Simulation summary

Within PBEsol, YGaSi$_{2}$O$_{7}$ (space group No. 5) is found to have a V/N of 11.4 Å3/atom.

Within PET-OMat-S+D3(BJ) (machine-learned potential), HfZrSSe3 (space group P1) is found to have a V/N of 23.7 Å3/atom.

MgPt$_{2}$In (space group No. 63) was studied in r²SCAN+D3(BJ)+SOC, where its V/N equals 16.3 Å3/atom.

Within revTPSS, Na2GeBr4 (space group Cmmm) is found to have a V/N of 29.2 Å3/atom.

Within r2SCAN, Rb$_{2}$PdF$_{3}$Br (space group No. 38) is found to have a V/N of 22.6 Å3/atom.

Within rVV10, WSeCl$_{4}$ (space group No. 2) is found to have a V/N of 26.3 Å3/atom.

CsK2Rb2F5 (space group C2/m) (-2% uniaxial strain along [001]) was studied in PET-OMat-S (machine-learned potential), where its V/N equals 22.9 Å3/atom.

Cd$_{2}$Zn$_{2}$STe$_{2}$Se (space group No. 6) was studied in HSE06, where its V/N equals 28.0 Å3/atom.